Computed values

PtNiCoFe (space group #44) was studied in PET-OMat-S (machine-learned potential), where its bulk modulus equals 173 GPa. Within PBEsol, AlBP2 (space group #115) is found to have a bulk modulus of 115 GPa. Within MACE-MPA-0 (machine-learned potential), cubic perovskite BaNbO3 (space group Pm-3m) is found to have a bulk modulus of 156 GPa. NbV2Si6 (space group C222) was studied in PET-OMAD-S (machine-learned potential), where its bulk modulus equals 171 GPa. Within PBEsol, InAs is found to have a bulk modulus of 56 GPa. In the lab, InAs (F-43m) shows a bulk modulus of 57.94 GPa. Within PBE+D3(BJ), KCl (space group #221) is found to have a bulk modulus of 23 GPa. In experiments on KCl (Pm-3m), the bulk modulus is 28.7 GPa (8-coordinate, high-pressure phase). W3HfO8 (space group #1) was studied in SevenNet-0 (machine-learned potential) (remark: doubtful: it relaxed to a cell whose proportions differ from the given one's by over 8%), where its bulk modulus equals 170 GPa. Within PET-MAD-S 1.6 (machine-learned potential), Zr2HfN3 (space group #12) is found to have a bulk modulus of 212 GPa. Within PET-OMat-S (machine-learned potential), Al4NiCo3 (space group #229) is found to have a bulk modulus of 169 GPa. Within PBEsol, Sc3InAlGaN6 (space group Cm) is found to have a bulk modulus of 211 GPa. Within PBE, Al6As5P (space group Cm) is found to have a bulk modulus of 70 GPa. ZnCd3O4 (space group Pm-3m) was studied in PBE, where its bulk modulus equals 133 GPa. Within PBE, Al5P4As (space group #82) is found to have a bulk modulus of 80 GPa. Nb3Ir (space group Pm-3n) was studied in PET-OMat-S (machine-learned potential), where its bulk modulus equals 215 GPa. Hg2Mg3S2Te3 (space group #8) was studied in SevenNet-0 (machine-learned potential), where its bulk modulus equals 38 GPa. BiSbI6 (space group #146) was studied in MACE-MPA-0+D3(BJ) (machine-learned potential), where its bulk modulus equals 9 GPa.